Ag6 Mo1 [Fm-3m, cubic], ε_[111] = -1%, uniaxial by GGA-PBEsol -> net magnetization 0.6 μ_B/atom
Cu1 K1 Mo1 N2 [P-4m2, tetragonal] by GGA-PBE -> DOS within ~0.2 eV of EF 0.558 states/eV per atom
Ge1 Si1 [I-4m2, tetragonal] by GGA-PBEsol -> softest optical mode frequency at q = 0 (negative if unstable) 85.61 cm⁻¹
As1 Cu2 F1 [P-4m2, tetragonal] by revPBE -> formation energy from the elements -0.4 eV atom⁻¹
Hf3 N7 Zr4 [C2/m, monoclinic], +3% (001) biaxial strain, out-of-plane dimension fixed by vdW-DF -> DOS within ~0.4 eV of EF 0.316 states/eV per atom
Mg1 O10 P2 Ti2 [P2₁/c, monoclinic], shear strain of +2.25% between the [010] and [100] directions by GGA-PBEsol -> avg. NN distance rNN 1.627 Å, shortest P nearest-neighbour distance 1.534 Å, longest P–X distance (X = first-shell neighbor) 1.548 Å
wurtzite CdTe [P63mc], +3% biaxial strain in the (0001) plane by revPBE -> electron effective mass 0.05 m_0; vs experiment: unstrained CdTe (phase not stated): electron mass 0.096 m_e (zone-centre band edge, estimated for 0 K)
Cr1 Fe3 O6 [R3, rhombohedral], (0001) plane strained biaxially by -2% by rigid-ion Morse (force field) -> volume per atom 9 Å³ per atom
C1 Nb1 Si1 Ta1 [R3m, rhombohedral] by DFT-LDA -> volume per atom 14 Å³ per atom
Ge4 Ni4 Pd3 Si1 [I4mm, tetragonal], (001) plane strained biaxially by +1% by PET-OMat-S (machine-learned potential) -> volume per atom 14 Å³ per atom
YLuTa2O8 [P2] by GGA-PBE -> hole effective mass (harmonic mean over directions) 1.808 m_0
O6 Sc1 Sr2 Ta1 [Pmm2, orthorhombic] by DFT-LDA (remark: doubtful) -> hole effective mass (harmonic mean over directions) 1.401 m_0